{"compound": "Zr(NH2)Cl3 + NH3 → Zr(NH2)2Cl2 + HCl (gas-phase protonolysis)", "method": "ωB97X-D3(BJ)", "Zr-N distance (new bond in the first product) [Å]": 2.01, "Zr-N Mayer bond order (new bond in the first product)": 1.10, "Hirshfeld charge on the Zr in the first product [e]": 0.71, "H-Cl distance (new bond in the second product) [Å]": 1.28, "H-Cl Mayer bond order (new bond in the second product)": 0.99}
{"compound": "gas-phase protolysis Zr(N(CH3)2)4 + HI → Zr(N(CH3)2)3I + HN(CH3)2", "method": "ωB97X-D3(BJ)", "Zr-N distance (reacting bond in the first reactant) [Å]": 2.05, "Zr-N Mayer bond order (reacting bond in the first reactant)": 0.90, "Hirshfeld charge on the Zr in the first reactant [e]": 0.67, "H-I distance (reacting bond in the second reactant) [Å]": 1.61, "H-I Mayer bond order (reacting bond in the second reactant)": 0.99}